{"compound": "BiCd4O(BO3)3", "space_group": "Cm", "method": "HSE06", "computed band gap [eV]": 3.59}